Ti4W2Al3C3 (space group C2/c) by r²SCAN -> electrons per atom (filled shells, Ti 3d) 2.9, band centre from the Fermi level (filled shells, Ti 3d) -2.58 eV, electrons per atom (filled shells, W 5d) 4.9, band centre from the Fermi level (filled shells, W 5d) -3.51 eV, electrons per atom (filled shells, Al 3p) 2.3, band centre from the Fermi level (filled shells, Al 3p) -3.18 eV
Cu₆S₈WZr (space group F-43m, No. 216) by r²SCAN -> nearest neighbours (W–S) 2.26 Å, nearest neighbours (Cu–S) 2.32 Å, nearest neighbours (Zr–S) 2.40 Å
AgH₆Rb₂Rh (space group P-3m1, No. 164) by r²SCAN -> mean Bader charge (Rb) 0.82 e, mean Bader charge (Rh) 0.15 e, mean Bader charge (Ag) 0.22 e, mean Bader charge (H) -0.34 e
Au₈MgZn₂ (space group C2/m, No. 12) by r²SCAN -> electrons per atom (filled shells, Au 5d) 9.8, band centre from the Fermi level (filled shells, Au 5d) -4.70 eV, electrons per atom (filled shells, Zn 3d) 10, band centre from the Fermi level (filled shells, Zn 3d) -7.75 eV
Sc2Mg2AgAu2Zn (space group P-4m2) by r²SCAN -> formation energy -0.56 eV per atom
CMgNi₂Ru (space group P4/mmm, No. 123) by r²SCAN -> wavelength (dip in reflectance) 390 nm, reflectance (dip in reflectance) 35 %
STi (space group P-6m2, No. 187) by r²SCAN -> reflectance (450 nm) 51 %, reflectance (550 nm) 48 %, reflectance (633 nm) 48 %, reflectance (650 nm) 48 %
Al₂NbZn (space group I-4m2, No. 119) by r²SCAN -> reflectance (450 nm) 45 %, reflectance (550 nm) 43 %, reflectance (633 nm) 43 %, reflectance (650 nm) 43 %